Calculated properties

* reaction MoCp2Cl2* + H* → MoCp2Cl* + HCl* on Mo(110): harmonic transition-state theory on r²SCAN+rVV10//rev-vdW-DF2 (remark: the same calculation in rev-vdW-DF2 missed its lab check on barriers; an adsorbate's ring lies on the surface, and has nearly left its metal; the barrier may be far too high, as the path may not begin at the reactant's lowest pose; the path's real top is probably higher; probably too high; only an estimate, as no saddle converged) log10 of the backward rate constant in s⁻¹ (300 °C, per site at unit coverages) -21.1
* Cu substituting for Ru at the coincidence interface of RuAl(110) with O-terminated α-quartz SiO2(0001), one solute atom per 1.26 nm², matched at 10:6 surface cells, rotated by 0°, SiO2 strained by 1.1% and -1%: DFT-PBEsol (remark: not checked against measurements; an idealized interface, with no sites tried inside the SiO2; the partner has distorted; the interface was relaxed in a higher electronic state) segregation energy from a substitutional site in bulk RuAl (negative if bound) (most stable site) -1.15 eV
* 4H-SiC, Be-Be pair (BeSi–BeSi), energetically preferred configuration in each charge state: HSEsol (remark: not checked against measurements) transition level above valence band (0/-1) 0.31 eV, pressure coefficient of the transition level's height above the valence band (0/-1) 2 meV/GPa, pressure coefficient of the transition level's depth below the conduction band (0/-1) 1 meV/GPa
* protolytic elimination of CH4 from Sn(CH3)F3 + HF to form SnF4 in the gas phase: transition-state theory with Eckart tunneling on r²SCAN-D4//ωB97X-D3(BJ) (remark: the same calculation in ωB97M-V missed its lab check on rates) log10 of the rate constant in cm³ molecule⁻¹ s⁻¹ (100 °C, high-pressure limit) -26.7, log10 of the rate constant in cm³ molecule⁻¹ s⁻¹ (200 °C, high-pressure limit) -23.9, log10 of the rate constant in cm³ molecule⁻¹ s⁻¹ (300 °C, high-pressure limit) -22.1, log10 of the rate constant in cm³ molecule⁻¹ s⁻¹ (400 °C, high-pressure limit) -20.7
* H-occupied O vacancy in amorphous In-Ta oxide with In:Ta = 5:1, averaged over sites: HISS (remark: a learned potential made the glass; not checked against measurements; leaves out levels buried in the valence band, so may be too shallow) filled Kohn-Sham defect level relative to the conduction band minimum (charge -1) -1.73 eV
* shorted parallel-plate capacitor made of (0001)-oriented WZ Al0.86B0.14N and (111)-oriented, nitrogen-terminated TaN electrodes, thickness: 8 cation planes, alloy ordering: zigzag chains of the minority cation, electrodes: B1 TaN strained to the film, domain state: single: TASK on r²SCAN+rVV10 geometries (remark: the same calculation in HSE06 missed its lab check; an electrode reconstructed; an interface reacted) electron barrier (interface that the polarization points away from) 3.98 eV, electron barrier (interface that the polarization points toward) 4.88 eV, hole barrier (interface that the polarization points away from) 2.22 eV, hole barrier (interface that the polarization points toward) 1.32 eV
* In1 P1, Bi at the In position (BiIn), M_tot = 0 μ_B at q = +2, M_tot = 1 μ_B at q = +1: DD-r²SCAN mass-weighted displacement ΔQ between the charge states (+2/+1) 1.58 amu^½ Å, largest displacement of an atom between the charge states (+2/+1) 0.08 Å
* bulk ZnO (P63mc) in which arsenic occupies 6.25% of the zinc positions (impurity density 2.6×10²¹ cm⁻³), neutral dopant superlattice, lattice fixed at the undoped r2SCAN value, C_s site, without SOC: DFT-r2SCAN (remark: not checked against measurements) shift on doping of the lowest level into which the conduction band edge splits -1.824 eV, spectral weight of the lowest level into which the conduction band edge splits 8 %, shift on doping of the second-lowest level into which the conduction band edge splits 0.484 eV, spectral weight of the second-lowest level into which the conduction band edge splits 76 %
* process that consumes TiF4(g) and 6 SiH3Cl(g) to deposit TiSi2(s) and evolve SiF4(g), 3 SiH2Cl2(g) and 6 H2(g): ωB97M-V with measured sublimation enthalpies and rev-vdW-DF2's formation energy of the solid (remark: this method missed its lab check) reaction enthalpy at 298 K -2.73 eV
* Si3H8 on NiSi2(111) with Si termination and an Ni precoverage of 15.6 per nm², in-plane cell area 1.15 nm²: r²SCAN+rVV10//rev-vdW-DF2 (remark: the same calculation in rev-vdW-DF2 missed its lab check on clean surfaces; an adsorbate has partly split; it may split as it lands; it binds differently on the clean surface) change in adsorption energy from the clean surface (positive if weaker) -3.40 eV
* gallium zinc oxide (amorphous, 2 Ga per 1 Zn), O atom (bonded to 2 Ga and 1 Zn; 3.11 Å from the defect) at an O vacancy (charge 0; the missing O was bonded to 3 Ga; nearest metals Ga at 1.4 Å, Ga at 2.2 Å, Ga at 2.8 Å, Zn at 3.3 Å and Ga at 3.3 Å): DFT-r2SCAN (remark: such values missed their lab check; a learned potential made the glass) quadrupole coupling C_Q of ¹⁷O 4.48 MHz, field-gradient asymmetry η 0.80
* the reaction Rh(CH2CHCHCH2)(Cp)* → Rh(Cp)* + CH2CHCHCH2* on Rh(211) precovered with 11.2 H per nm², 1.78 nm² cell: optB88-vdW//rev-vdW-DF2 (remark: the same calculation in rev-vdW-DF2 missed its lab check on clean surfaces' barriers; it binds differently on the clean surface) energy of the transition state less that on the clean surface, both relative to the gas 1.11 eV
* CuAu-I ordered In0.5Ga0.5As, Si-vacancy pair (SiIn–VIn), In and Ga in alternate (001) planes (the real alloy is mostly random), charge -2, Cs symmetry, local vibrational mode: the highest of 3: HSE06 at r²SCAN's lattice harmonic wavenumber (64-site cell, one k-point) 380 cm-1
* amorphous phase of In-Ga-Zn-O with 5:1:3 cation stoichiometry, Zn atom (bonded to 4 O; 3.97 Å from the defect) at interstitial H (charge -1; as H on metal; nearest metals Zn at 1.7 Å, Zn at 1.9 Å, In at 2.3 Å, Ga at 2.4 Å and Zn at 3.1 Å): LAK on r²SCAN geometries (remark: such values missed their lab check; a learned potential made the glass; usually not the lowest form at this charge) quadrupole coupling C_Q of ⁶⁷Zn 30.0 MHz
* cubic Cu [Fm-3m, no. 225], Mn_Cu-O_i pair, 108-site cell, d_pair = 1.90 Å, 4 host neighbors in common, CN(O–Cu) = 5: DFT-r2SCAN (remark: not checked against measurements) binding energy (positive if they attract) 0.478 eV
* gaseous SiCl2(PH3), name: dichloro(phosphine)silicon: binary-encounter-Bethe (BEB) theory on Hartree-Fock orbitals with an ωB97M-V threshold (remark: this method missed its lab check) peak total electron-impact ionization cross section 14.4 Å²
* amorphous phase of In-Ga-Zn-O with 3:2:1 cation stoichiometry, Ga atom (bonded to 4 O at 1.80 to 1.89 Å), melt-quench model no. 5, without defects: r²SCAN with semicore states (remark: such values missed their lab check; a learned potential made the glass; the sign means little, as η is near 1) quadrupole coupling C_Q of ⁷¹Ga -24.4 MHz
* ordered Hf0.5Zr0.5O2 [Pc, no. 7], F-La pair (FO–LaHf), polar orthorhombic phase, Hf and Zr in alternate (001) planes, charge +1, spin 1/2, on the O site with 1 Hf and 2 Zr at a mean 2.11 Å, about C1 symmetry, nucleus: Hf with 7 O at 2.02 to 2.27 Å, 2.1 Å from the atom with the most spin: DFT-HSE06 (remark: a lower, rearranged state exists; the isotropic part lacks core polarization) isotropic ¹⁷⁷Hf hyperfine coupling a -25.7 MHz, axial ¹⁷⁷Hf hyperfine coupling b (A∥ = a + 2b) -0.84 MHz
* SiO2/Si3N4 interface, Si atom (bonded to 2 O at 1.60 to 1.62 Å and 2 N at 1.67 to 1.80 Å; bonded to the added O; 0.8 Å into the amorphous Si3N4 from the interface) at a Si dangling bond (backed by two N and one O) with added O (charge -1; 0.1 Å into the amorphous Si3N4 from the interface) in a stack: PBEsol ΔSCF on HSE06 geometries (remark: atoms' shifts narrowly missed their lab check; one small model of the interface; a lower structure may be missing; the frozen core made Si's shifts 12% too large in test molecules) core-level Si 2p binding-energy shift (relative to the mean line inside the amorphous Si3N4 without the defect) 0.18 eV, initial-state part of the Si 2p shift (relative to the mean line inside the amorphous Si3N4 without the defect) -0.22 eV, final-state (screening) part of the Si 2p shift (relative to the mean line inside the amorphous Si3N4 without the defect) 0.40 eV
* zinc-blende GaP [F-43m], Hg on Ga's site, charge 0, spin 1/2, about Cs symmetry, nucleus: P with 4 Ga at 2.36 to 2.37 Å, 3.76 Å from the atom with the most spin, mean of 2 alike: DFT-HSE06 (remark: probably depends on the cell's size; sensitive to the k-mesh; the isotropic part lacks core polarization) isotropic ³¹P hyperfine coupling a 16.9 MHz, axial ³¹P hyperfine coupling b (A∥ = a + 2b) 18.7 MHz
* Ge, In-H pair (In(Ge)–H(i)), energetically preferred configuration in each charge state: DFT-HSE06 lowest principal value of the elastic dipole (positive if it expands the crystal) (charge 0) 8.3 eV, middle principal value of the elastic dipole (positive if it expands the crystal) (charge 0) 9.2 eV, highest principal value of the elastic dipole (positive if it expands the crystal) (charge 0) 10.5 eV
* precursor complex in the gas-phase ligand metathesis of Hf(CH3)3Cl with Al(CH3)3 giving Hf(CH3)4 and Al(CH3)2Cl, spin singlet: ωB97X-D3(BJ) Al-Cl distance (bond that the reaction forms) 4.39 Å, Al-Cl Mayer bond order (bond that the reaction forms) 0.00
* amorphous phase of In-Ga-Zn-O with 2:3:1 cation stoichiometry, In atom (bonded to 6 O at 2.05 to 2.36 Å), melt-quench model no. 7, without defects: r²SCAN with semicore states (remark: such values missed their lab check, which had only other elements; a learned potential made the glass) quadrupole coupling C_Q of ¹¹⁵In 297 MHz
* reaction PtCl2(CO)2* → PtCl(CO)2* + Cl* on Si-terminated PtSi(011) (axes b < a < c) precovered with 3.8 CH3 per nm², in-plane cell area 1.58 nm²: r²SCAN+rVV10//rev-vdW-DF2 (remark: the same calculation in rev-vdW-DF2 missed its lab check on clean surfaces' barriers; only an estimate, as no saddle converged; further bonds break past the saddle) energy of the transition state relative to the gas-phase reactant -1.93 eV
* ligand redistribution MoF6(g) + Ga(CH3)3(g) → Mo(CH3)F5(g) + Ga(CH3)2F(g): ωB97M-V//ωB97X-D3(BJ) (ωB97X-V for some structures) Eckart tunneling factor at the highest transition state (100 °C) 1, Eckart tunneling factor at the highest transition state (200 °C) 1, Eckart tunneling factor at the highest transition state (300 °C) 1, Eckart tunneling factor at the highest transition state (400 °C) 1
* zircon-type HfSiO4, Br at the O position (BrO): DFT-r2SCAN unpaired electrons (charge +1) 0.0, unpaired electrons (charge 0) 1, unpaired electrons (charge -1) 0.0
* AlN(10-10) (clean surface), surface N atom (bonded to 2 Al, and to C of the adsorbate; 0.1 Å above the adsorbate-free surface's top heavy atom) beside intact adsorbed Mo(CO)6, at a coverage of 1.08/nm²: PBEsol ΔSCF on r²SCAN+rVV10 geometries (remark: its lab check passed, but had no case like this; a bond of the surface opens) core-level N 1s binding energy (from the vacuum level of the adsorbate-free surface, calibrated to one measured line) 401.74 eV, core-level N 1s binding-energy shift (relative to the substrate's own line) 0.39 eV
* otherwise bare GaN(10-10), reaction In(CH3)2* + H* → InCH3* + CH4(g) (elimination from an adsorbed fragment; the group's CH3 leaves with the other site's H) at two bonded surface atoms (Ga-H and N-In(CH3)2), A = 1.32 nm² per surface cell: rev-vdW-DF2//r²SCAN+rVV10 (remark: not checked against measurements; the surface rearranged as it relaxed) activation barrier 2.15 eV, reverse barrier (from the adsorbed products) 2.04 eV
* outward hopping of Si atoms at the Al3Sc(111) surface with Al/Sc termination, absorbed Si (up to 2.15 Å deep) to adsorbed, each in its lowest-energy site, 1.1 atoms/nm²: BEEF-vdW on rescaled rev-vdW-DF2 geometries (remark: not checked against measurements; metastable, as a structure with a displaced host atom lies lower; the saddle leads to a state with a displaced host atom; not the effective barrier, as the route passes a lower minimum that would trap the atom) energy of the saddle point relative to the starting site (without zero-point energy) 0.08 eV
* P diffusion into the stepped Ru(10-15) surface, 1.0 P atoms/nm² coverage, out of the favoured surface site into the favoured site 2.15 to 4.3 Å below the surface: RPBE on rescaled rev-vdW-DF2 geometries (remark: not checked against measurements; a lower route may have been missed) overall barrier (without zero-point energy) 5.89 eV
* interstitial chlorine near the interface between amorphous SiO2 and the underlying amorphous InGaZnO4, 0.1 Å from interface 2 in a-InGaZnO4, bonded to 1 O for q = +1 and to 1 In + 1 Si for q = -1: HISS (remark: one site in one model; the same calculation in HSE06 missed its lab check) transition level above valence band of amorphous InGaZnO4 (+1/-1) 1.91 eV
* gas-phase dissociative electron attachment e⁻ + TaCl5(NCMe) → TaCl4(NCMe)⁻ (rearranged) + Cl, NCMe: acetonitrile: B2GP-PLYP-D3(BJ)//ωB97X-D3(BJ) (remark: not checked against measurements) thermochemical threshold energy at 0 K 0.92 eV